tetragonal TaNaCs2Te4 (space group I-42m) | r2SCAN+rVV10 | net magnetic moment 0.00 μB per atom
cubic Sr4Sb6O19 (space group I23) | r2SCAN+rVV10 | net magnetic moment 0.00 μB per atom
NaInGeO4 (space group Pnma) | r2SCAN | net magnetic moment 0.00 μB per atom
triclinic Cu14B14PoSe13S14 (space group P1) | r2SCANh | net magnetic moment 0.00 μB per atom
rhombohedral Zr6ON (space group R32) | r2SCAN | net magnetic moment 0.00 μB per atom
tetragonal RuMg2Ca2O2 (space group I4/mmm) | r2SCAN+rVV10 | net magnetic moment 0.00 μB per atom
MoSbAs22Te12Se24 (space group Pm) | r2SCAN+rVV10 | net magnetic moment 0.00 μB per atom